Simulation summary

When monoclinic CsHO4S is calculated with r2SCAN, the elastic tensor component C46 is -1.1 GPa.